Relaxed structures from a DFT study of interstitial Ge at the 90° Shockley partial in Si (Fd-3m)

They can include metastable forms and reference structures, such as a clean host or a free molecule. Learned potentials proposed many of the starting structures, and made any amorphous part.

The defect in the dipole's cell (GeSi576, charge +2, net moment 0.7 μB), relaxed in r2SCAN:
577
Lattice="18.8602 -18.9094 0.0129 21.0645 18.9094 -0.0214 0 0 15.3992" pbc="T T T"
Si 19.649 -16.153 0.016
Si 21.838 -15.352 0.017
Si 21.741 -12.994 0.008
Si 23.926 -12.166 0.005
Si 17.26 -9.842 0.004
Si 19.485 -9.059 0.003
Si 19.511 -6.698 0.004
Si 8.264 -5.89 0.005
Si 21.737 -5.912 -0.001
Si 21.831 -3.553 -0.001
Si 34.827 -3.641 0.038
Si 15.163 -3.534 0
Si 3.694 -2.762 0.018
Si 17.435 -2.76 0.001
Si 17.73 -0.41 0.011
Si 24.358 -0.417 0.035
Si 36.742 -0.414 0.008
Si 26.636 0.345 0.034
Si 1.109 0.395 0.033
Si 19.968 0.394 0.001
Si 34.527 0.359 0.002
Si 20.253 2.744 0.006
Si 26.965 2.692 0.034
Si 7.344 2.786 -0.001
Si 13.742 2.891 0.013
Ge 29.317 3.444 0.024
Si 22.502 3.54 0.01
Si 15.95 3.603 0.002
Si 16.016 5.939 0
Si 22.618 5.899 0.002
Si 29.359 5.873 0.014
Si 31.615 6.649 -0.009
Si 18.227 6.706 -0.003
Si 24.862 6.672 0.01
Si 24.897 9.04 0.001
Si 18.254 9.052 -0.003
Si 13.851 9.823 0.003
Si 20.461 9.844 -0.006
Si 27.132 9.821 0.006
Si 13.834 12.157 0.01
Si 20.432 12.201 -0.007
Si 27.109 12.198 -0.004
Si 16.031 12.934 0.009
Si 22.642 12.989 -0.007
Si 22.55 15.349 -0.006
Si 18.123 16.132 0.003
Si 3.367 -0.402 0.082
Si 7.636 0.424 0.072
Si 13.343 0.61 0.262
Si 11.132 0.614 1.256
Si 31.404 0.401 1.561
Si 11.719 -3.432 1.803
Si 10.576 2.866 1.757
Si 16.331 -16.142 1.933
Si 18.534 -15.347 1.939
Si 18.422 -12.991 1.932
Si 25.028 -12.958 1.917
Si 13.955 -12.204 1.93
Si 20.629 -12.209 1.931
Si 20.585 -9.856 1.927
Si 13.918 -9.829 1.922
Si 27.19 -9.812 1.895
Si 22.791 -9.07 1.926
Si 29.41 -9.081 1.909
Si 9.434 -9.049 1.935
Si 16.151 -9.046 1.933
Si 29.401 -6.755 1.909
Si 16.172 -6.676 1.936
Si 22.801 -6.728 1.925
Si 9.438 -6.644 1.925
Si 25.011 -5.975 1.911
Si 31.587 -5.952 1.942
Si 18.415 -5.906 1.932
Si 11.689 -5.831 1.865
Si 25.044 -3.644 1.911
Si 31.567 -3.601 1.931
Si 4.844 -3.538 1.947
Si 18.511 -3.544 1.938
Si 27.248 -2.952 1.914
Si 20.758 -2.757 1.93
Si 33.733 -2.797 1.949
Si 14.054 -2.707 1.906
Si 20.996 -0.403 1.943
Si 23.243 0.396 1.928
Si 37.769 0.415 1.932
Si 16.962 2.749 1.931
Si 23.591 2.741 1.939
Si 30.682 2.664 1.889
Si 4.083 2.759 1.933
Si 19.186 3.541 1.931
Si 32.899 3.523 1.911
Si 6.235 3.608 1.902
Si 12.71 3.728 1.915
Si 19.298 5.897 1.924
Si 25.983 5.871 1.934
Si 32.795 5.892 1.91
Si 12.734 6.036 1.92
Si 14.949 6.738 1.922
Si 21.521 6.693 1.924
Si 8.347 6.772 1.854
Si 28.27 9.027 1.934
Si 14.956 9.067 1.924
Si 21.561 9.054 1.921
Si 17.161 9.834 1.924
Si 23.785 9.841 1.922
Si 17.135 12.173 1.928
Si 23.765 12.207 1.921
Si 19.323 12.986 1.919
Si 25.987 13.004 1.92
Si 19.235 15.339 1.92
Si 21.421 16.142 1.919
Si 21.125 18.504 1.933
Si 7.066 -2.71 1.954
Si 27.51 -0.649 1.984
Si 14.522 -0.378 2.007
Si 33.554 -0.435 1.967
Si 4.492 0.413 2.004
Si 16.739 0.395 1.96
Si 25.88 3.498 1.955
Si 28.248 6.627 1.951
Si 6.801 -0.344 2.108
Si 29.721 -0.564 2.741
Si 11.231 -0.346 3.461
Si 9.471 3.684 3.692
Si 26.086 -9.08 3.831
Si 12.781 -9.036 3.842
Si 26.078 -6.755 3.842
Si 12.792 -6.637 3.821
Si 28.298 -6.059 3.845
Si 28.262 -3.756 3.848
Si 24.052 -2.783 3.848
Si 30.371 -2.817 3.844
Si 10.661 -2.654 3.752
Si 26.498 0.311 3.85
Si 27.024 2.635 3.848
Si 13.681 2.779 3.822
Si 15.897 3.547 3.848
Si 36.278 3.571 3.849
Si 29.398 5.73 3.843
Si 15.994 5.898 3.843
Si 22.624 5.906 3.848
Si 9.451 6.01 3.757
Si 31.626 6.629 3.84
Si 18.209 6.68 3.846
Si 24.87 6.687 3.846
Si 11.645 6.778 3.839
Si 18.245 9.03 3.843
Si 11.641 9.099 3.839
Si 24.913 9.062 3.843
Si 13.852 9.846 3.839
Si 20.451 9.834 3.844
Si 27.152 9.861 3.843
Si 13.836 12.182 3.839
Si 20.426 12.191 3.842
Si 27.152 12.252 3.841
Si 16.03 12.968 3.841
Si 22.633 12.983 3.843
Si 22.537 15.342 3.843
Si 18.138 16.146 3.844
Si 19.652 -16.146 3.871
Si 21.841 -15.347 3.869
Si 15.097 -12.98 3.859
Si 21.734 -12.996 3.859
Si 17.315 -12.199 3.863
Si 23.929 -12.201 3.853
Si 10.551 -9.876 3.855
Si 23.885 -9.859 3.85
Si 17.271 -9.838 3.857
Si 19.492 -9.061 3.855
Si 19.515 -6.701 3.855
Si 15.052 -5.876 3.861
Si 21.736 -5.916 3.853
Si 8.328 -5.809 3.859
Si 21.828 -3.561 3.855
Si 34.833 -3.595 3.855
Si 15.121 -3.499 3.869
Si 8.316 -3.393 3.852
Si 3.672 -2.766 3.863
Si 17.412 -2.75 3.867
Si 3.353 -0.405 3.877
Si 17.695 -0.399 3.93
Si 24.265 -0.427 3.851
Si 36.754 -0.397 3.866
Si 1.125 0.406 3.866
Si 13.427 0.421 3.9
Si 19.954 0.394 3.892
Si 34.545 0.438 3.858
Si 20.254 2.744 3.859
Si 34.068 2.767 3.851
Si 7.297 2.892 3.856
Si 29.416 3.269 3.854
Si 22.5 3.543 3.855
Si 7.705 0.601 4.125
Si 29.71 -0.537 4.971
Si 9.908 0.605 5.124
Si 10.447 2.85 5.624
Si 11.709 -3.442 5.737
Si 27.5 -0.646 5.724
Si 33.542 -0.431 5.74
Si 25.892 3.499 5.748
Si 12.658 3.585 5.748
Si 28.25 6.617 5.74
Si 8.359 6.747 5.708
Si 28.27 9.019 5.75
Si 16.335 -16.144 5.807
Si 18.538 -15.35 5.804
Si 18.425 -12.993 5.794
Si 25.024 -12.947 5.794
Si 13.953 -12.205 5.783
Si 20.631 -12.21 5.79
Si 20.585 -9.856 5.785
Si 13.918 -9.831 5.768
Si 27.195 -9.829 5.752
Si 9.433 -9.056 5.778
Si 16.152 -9.051 5.78
Si 22.792 -9.072 5.777
Si 29.405 -9.068 5.778
Si 9.436 -6.654 5.78
Si 16.176 -6.684 5.777
Si 22.801 -6.728 5.781
Si 29.398 -6.746 5.785
Si 25.01 -5.969 5.773
Si 18.419 -5.912 5.78
Si 31.584 -5.944 5.754
Si 11.681 -5.839 5.76
Si 18.52 -3.552 5.782
Si 25.044 -3.638 5.786
Si 31.561 -3.593 5.766
Si 4.827 -3.549 5.78
Si 27.252 -2.952 5.785
Si 20.767 -2.76 5.783
Si 33.728 -2.793 5.756
Si 7.037 -2.711 5.77
Si 14.014 -2.702 5.818
Si 21.038 -0.408 5.799
Si 4.323 0.405 5.837
Si 23.27 0.396 5.789
Si 37.797 0.416 5.793
Si 16.944 2.743 5.779
Si 23.603 2.742 5.768
Si 30.66 2.677 5.841
Si 4.08 2.769 5.787
Si 19.175 3.534 5.776
Si 32.89 3.521 5.787
Si 6.24 3.626 5.8
Si 12.703 5.932 5.751
Si 19.294 5.892 5.771
Si 25.984 5.871 5.758
Si 32.793 5.89 5.771
Si 14.916 6.696 5.759
Si 21.518 6.688 5.769
Si 14.94 9.038 5.753
Si 21.559 9.049 5.767
Si 17.149 9.817 5.759
Si 23.782 9.836 5.765
Si 17.13 12.162 5.753
Si 23.758 12.201 5.765
Si 19.321 12.981 5.765
Si 25.978 12.996 5.761
Si 19.238 15.338 5.766
Si 21.427 16.143 5.772
Si 21.169 18.511 5.79
Si 6.532 -0.376 5.889
Si 14.254 -0.34 5.949
Si 16.572 0.401 5.853
Si 31.397 0.409 6.159
Si 9.817 -0.378 7.308
Si 10.411 -2.686 7.595
Si 9.468 3.674 7.583
Si 9.443 5.997 7.635
Si 19.651 -16.152 7.735
Si 21.84 -15.351 7.728
Si 15.075 -13.001 7.717
Si 21.741 -12.993 7.717
Si 17.296 -12.207 7.718
Si 23.927 -12.165 7.711
Si 10.55 -9.869 7.709
Si 17.26 -9.842 7.712
Si 23.898 -9.823 7.706
Si 12.785 -9.058 7.695
Si 19.485 -9.059 7.71
Si 26.107 -9.044 7.679
Si 12.813 -6.673 7.672
Si 19.512 -6.697 7.712
Si 26.125 -6.704 7.695
Si 8.264 -5.89 7.703
Si 15.067 -5.902 7.704
Si 21.738 -5.91 7.709
Si 28.341 -5.945 7.711
Si 21.834 -3.551 7.716
Si 28.393 -3.603 7.72
Si 34.826 -3.64 7.665
Si 8.189 -3.516 7.697
Si 15.163 -3.535 7.705
Si 3.692 -2.761 7.723
Si 17.435 -2.761 7.707
Si 24.064 -2.762 7.713
Si 17.73 -0.41 7.718
Si 24.363 -0.411 7.689
Si 36.742 -0.413 7.703
Si 19.968 0.393 7.709
Si 26.643 0.354 7.679
Si 34.526 0.359 7.701
Si 20.254 2.744 7.699
Si 27 2.703 7.668
Si 34.026 2.7 7.723
Si 7.344 2.787 7.7
Si 13.741 2.891 7.71
Si 29.319 3.444 7.677
Si 22.503 3.539 7.69
Si 36.237 3.544 7.714
Si 15.949 3.603 7.697
Si 29.358 5.836 7.675
Si 16.016 5.939 7.687
Si 22.618 5.899 7.692
Si 31.61 6.64 7.69
Si 11.647 6.742 7.673
Si 18.227 6.706 7.692
Si 24.863 6.671 7.682
Si 24.897 9.039 7.686
Si 11.643 9.066 7.677
Si 18.253 9.052 7.687
Si 13.851 9.825 7.667
Si 20.461 9.845 7.692
Si 27.132 9.82 7.675
Si 13.833 12.16 7.66
Si 20.431 12.201 7.692
Si 27.109 12.197 7.681
Si 16.031 12.935 7.668
Si 22.641 12.989 7.694
Si 22.549 15.349 7.699
Si 18.122 16.132 7.679
Si 30.61 -2.859 7.766
Si 3.366 -0.402 7.807
Si 1.107 0.396 7.781
Si 7.636 0.424 7.775
Si 13.344 0.609 7.962
Si 31.213 -0.626 8.233
Si 11.134 0.612 8.954
Si 33.312 -0.64 9.447
Si 11.719 -3.43 9.504
Si 10.578 2.863 9.456
Si 18.417 -12.998 9.642
Si 25.028 -12.962 9.621
Si 13.894 -12.264 9.637
Si 20.627 -12.205 9.638
Si 13.891 -9.871 9.627
Si 20.595 -9.847 9.632
Si 27.186 -9.823 9.601
Si 16.129 -9.07 9.638
Si 29.401 -9.097 9.617
Si 9.431 -9.045 9.632
Si 22.805 -9.045 9.631
Si 29.398 -6.776 9.624
Si 16.162 -6.693 9.64
Si 22.834 -6.693 9.63
Si 9.437 -6.642 9.624
Si 31.614 -6.087 9.634
Si 18.407 -5.913 9.637
Si 25.051 -5.909 9.62
Si 11.687 -5.829 9.566
Si 31.631 -3.789 9.642
Si 25.143 -3.557 9.629
Si 4.842 -3.546 9.647
Si 18.509 -3.548 9.645
Si 33.773 -2.927 9.612
Si 20.758 -2.756 9.639
Si 27.364 -2.783 9.64
Si 14.053 -2.705 9.607
Si 21.021 -0.402 9.641
Si 27.61 -0.435 9.644
Si 23.282 0.398 9.617
Si 23.594 2.747 9.614
Si 30.37 2.688 9.647
Si 4.088 2.756 9.638
Si 16.965 2.756 9.629
Si 32.728 3.377 9.624
Si 19.192 3.544 9.629
Si 25.873 3.517 9.598
Si 6.237 3.604 9.605
Si 12.712 3.726 9.614
Si 32.72 5.794 9.615
Si 19.299 5.901 9.622
Si 25.974 5.886 9.607
Si 12.736 6.032 9.617
Si 14.951 6.735 9.608
Si 21.526 6.69 9.621
Si 28.228 6.664 9.6
Si 8.345 6.764 9.557
Si 28.26 9.049 9.605
Si 14.957 9.062 9.598
Si 21.561 9.051 9.619
Si 17.16 9.833 9.61
Si 23.788 9.833 9.617
Si 17.129 12.173 9.605
Si 23.764 12.2 9.619
Si 19.317 12.984 9.615
Si 25.988 12.995 9.615
Si 19.218 15.337 9.613
Si 21.405 16.138 9.619
Si 16.313 -16.165 9.66
Si 18.519 -15.357 9.654
Si 7.064 -2.713 9.655
Si 14.525 -0.376 9.708
Si 4.499 0.41 9.716
Si 16.741 0.4 9.664
Si 29.816 0.384 9.712
Si 37.668 0.381 9.685
Si 21.062 18.494 9.661
Si 6.806 -0.347 9.812
Si 11.234 -0.346 11.16
Si 9.473 3.676 11.392
Si 23.901 -9.84 11.55
Si 12.772 -9.04 11.541
Si 26.102 -9.05 11.531
Si 26.118 -6.712 11.542
Si 12.79 -6.639 11.521
Si 28.332 -5.971 11.544
Si 28.396 -3.635 11.549
Si 30.607 -2.915 11.548
Si 10.66 -2.653 11.451
Si 24.082 -2.749 11.548
Si 26.558 0.405 11.55
Si 33.929 2.638 11.545
Si 26.946 2.743 11.549
Si 13.685 2.781 11.521
Si 29.24 3.526 11.541
Si 36.171 3.487 11.545
Si 15.9 3.556 11.547
Si 15.993 5.91 11.542
Si 22.627 5.903 11.547
Si 29.328 5.888 11.543
Si 9.451 5.999 11.457
Si 31.597 6.629 11.539
Si 18.21 6.687 11.546
Si 24.875 6.679 11.545
Si 11.645 6.762 11.539
Si 18.239 9.039 11.542
Si 11.641 9.078 11.539
Si 24.913 9.056 11.543
Si 13.867 9.779 11.538
Si 20.45 9.832 11.543
Si 27.15 9.858 11.538
Si 13.862 12.09 11.538
Si 20.418 12.19 11.542
Si 27.151 12.248 11.538
Si 16.036 12.919 11.54
Si 22.628 12.976 11.542
Si 22.524 15.333 11.543
Si 18.123 16.138 11.543
Si 19.658 -16.152 11.57
Si 21.844 -15.344 11.569
Si 15.041 -13.048 11.559
Si 21.741 -12.99 11.559
Si 17.27 -12.236 11.562
Si 23.934 -12.189 11.553
Si 10.547 -9.876 11.555
Si 17.253 -9.866 11.556
Si 19.48 -9.07 11.555
Si 19.517 -6.707 11.554
Si 15.048 -5.877 11.561
Si 21.743 -5.906 11.552
Si 8.326 -5.809 11.557
Si 34.851 -3.658 11.554
Si 15.119 -3.499 11.568
Si 21.851 -3.549 11.554
Si 8.316 -3.395 11.551
Si 3.663 -2.777 11.563
Si 17.407 -2.747 11.566
Si 30.766 -0.592 11.552
Si 3.341 -0.415 11.576
Si 17.707 -0.396 11.629
Si 24.326 -0.396 11.551
Si 36.492 -0.44 11.565
Si 34.083 0.25 11.557
Si 1.108 0.397 11.565
Si 13.428 0.424 11.599
Si 19.974 0.395 11.591
Si 20.264 2.747 11.556
Si 7.301 2.885 11.556
Si 22.514 3.54 11.55
Si 7.714 0.597 11.825
Si 9.914 0.603 12.825
Si 10.45 2.848 13.325
Si 27.191 -9.841 13.446
Si 11.708 -3.439 13.435
Si 29.813 0.377 13.392
Si 37.696 0.381 13.437
Si 30.383 2.674 13.418
Si 12.661 3.583 13.449
Si 8.357 6.738 13.404
Si 16.314 -16.167 13.477
Si 18.52 -15.361 13.487
Si 18.419 -13.001 13.483
Si 25.023 -12.952 13.49
Si 13.893 -12.264 13.476
Si 20.628 -12.207 13.482
Si 13.891 -9.871 13.463
Si 20.595 -9.847 13.479
Si 16.13 -9.075 13.475
Si 29.395 -9.084 13.469
Si 9.43 -9.049 13.479
Si 22.805 -9.047 13.472
Si 29.395 -6.767 13.469
Si 16.167 -6.701 13.472
Si 22.833 -6.694 13.475
Si 9.435 -6.649 13.479
Si 31.612 -6.083 13.463
Si 18.411 -5.919 13.474
Si 25.048 -5.904 13.464
Si 11.681 -5.835 13.457
Si 31.628 -3.786 13.458
Si 4.826 -3.558 13.478
Si 18.517 -3.557 13.474
Si 25.14 -3.553 13.469
Si 33.771 -2.924 13.493
Si 20.765 -2.758 13.473
Si 27.364 -2.784 13.459
Si 7.035 -2.715 13.468
Si 14.012 -2.698 13.516
Si 21.061 -0.408 13.499
Si 27.603 -0.435 13.461
Si 4.33 0.401 13.522
Si 16.574 0.407 13.547
Si 23.306 0.396 13.499
Si 16.948 2.75 13.478
Si 23.593 2.748 13.486
Si 4.085 2.766 13.481
Si 32.732 3.376 13.464
Si 19.182 3.537 13.475
Si 25.868 3.518 13.496
Si 6.242 3.623 13.497
Si 32.718 5.794 13.465
Si 12.705 5.927 13.453
Si 19.295 5.896 13.472
Si 25.974 5.888 13.485
Si 14.918 6.692 13.472
Si 21.522 6.686 13.471
Si 28.227 6.672 13.483
Si 14.942 9.031 13.478
Si 21.559 9.047 13.468
Si 28.257 9.053 13.472
Si 17.148 9.817 13.472
Si 23.785 9.828 13.469
Si 17.125 12.161 13.475
Si 23.757 12.194 13.465
Si 19.315 12.98 13.469
Si 25.979 12.986 13.464
Si 19.222 15.335 13.472
Si 21.412 16.138 13.471
Si 21.107 18.501 13.461
Si 6.537 -0.381 13.582
Si 14.256 -0.337 13.646
Si 33.306 -0.638 13.662
Si 31.21 -0.622 14.879
Si 9.818 -0.379 15.009
Si 30.609 -2.859 15.336
Si 10.411 -2.687 15.294
Si 9.468 3.674 15.282
Si 9.443 5.997 15.333
Si 15.074 -13.001 15.399
Si 17.296 -12.207 15.405
Si 10.553 -9.862 15.402
Si 23.898 -9.824 15.399
Si 12.788 -9.054 15.388
Si 26.106 -9.045 15.369
Si 12.814 -6.67 15.367
Si 26.125 -6.705 15.381
Si 15.068 -5.9 15.399
Si 28.341 -5.946 15.384
Si 28.393 -3.605 15.382
Si 8.19 -3.516 15.396
Si 24.06 -2.765 15.389
Si 34.026 2.699 15.37
Si 36.237 3.544 15.376
Si 11.647 6.742 15.372
Si 11.643 9.065 15.373
